Computed values

formula	symmetry	case	method	remark	result
alpha-alumina	-	nearest-neighbor F_{O}–H_{i} pair, defect charge 0, C1 point symmetry	RPBE at r2SCAN's lattice	-	mean distance from H to 2 Al neighbours (for the defect's H, 80-site cell, one k-point) 1.764 Å; bond length F-Al (the shortest at the defect, 80-site cell, one k-point) 1.787 Å
bixbyite indium oxide	Ia-3	V_{In} center, at the In site with 6 O neighbors (average distance 2.18 Å), spin moment 1 μB in the -2 charge state and 0 μB in the -3 charge state, with the -2 charge state in a metastable structure	HSE06 + one-dimensional multiphonon theory	one charge is never the lowest (negative U); the carrier changes its orbital on the way; depends on where the coupling is taken; such values missed their lab check badly, and real capture can be far faster	direct multiphonon capture cross-section at 300 K (electron capture at charge -2) 1.7e-18 cm²; direct multiphonon capture cross-section at 150 K (electron capture at charge -2) 2e-19 cm²; direct multiphonon capture cross-section at 450 K (electron capture at charge -2) 4.4e-18 cm²; direct multiphonon capture coefficient at 300 K (electron capture at charge -2) 4.2e-11 cm³/s; activation energy of the capture cross-section near 300 K (electron capture at charge -2) 0.07 eV
Ca–I pair (neutral atoms, isolated)	-	lowest state found, referenced to the free atoms	scalar-relativistic Hartree-Fock	not checked against measurements	interaction energy (0.25 Å apart) 10860.4 eV; interaction energy (0.3 Å apart) 7069.0 eV; interaction energy (0.35 Å apart) 4772.8 eV; interaction energy (0.4 Å apart) 3360.7 eV; interaction energy (0.45 Å apart) 2453.7 eV; interaction energy (0.5 Å apart) 1842.1 eV
gaseous CFBrI	-	name: bromofluoroiodomethyl radical	ωB97X-D3(BJ)	-	zero-point energy 0.201 eV